{"formula": "CH3CH2I adsorbed on Rh(111) precovered with 1.9 (Cp) per nm²", "case": "1.57 nm² cell", "xc": "rev-vdW-DF2", "shortest I–Rh bond length between adsorbate and surface [angstrom]": 2.67, "max. C-H bond length (adsorbate) [angstrom]": 1.11, "C-C bond length of the adsorbed species [angstrom]": 1.50, "intramolecular C–I bond length of the adsorbed species [angstrom]": 2.29}